{"formula": "a-InGaZnO4 (cooling rate 270 K/ps)", "case": "Zn atom (bonded to 4 O; 3.31 Å from the defect) at an O vacancy (charge +2; the missing O was bonded to 1 In and 2 Zn; nearest metals Zn at 1.9 Å, Zn at 2.3 Å, In at 2.4 Å, Zn at 3.3 Å and In at 3.3 Å)", "xc": "DFT (r2SCAN)", "remark": "such values missed their lab check; a learned potential made the glass", "⁶⁷Zn NMR quadrupolar coupling parameter C_Q [MHz]": 12.7, "quadrupolar asymmetry": 0.08}
{"formula": "α-cristobalite SiO2(101) slab with single (Q3) silanols at a coverage of 4.9 nm⁻²", "case": "Cl atom (in AlClHO; bonded to Al) of the adsorbed product of the step O-AlCl2* + H2O → O-AlCl(OH)* + HCl (earlier: AlCl3 monomer binds at O-H and loses Cl as HCl), at a coverage of 0.61/nm²", "xc": "PBEsol ΔSCF on r2SCAN+rVV10 geometries", "remark": "its lab check passed, but had no case like this; the product may have lower forms", "Cl 2p3/2 XPS peak position on a binding-energy scale zeroed at the adsorbate-free surface's vacuum level and calibrated with one measured line [eV]": 205.15}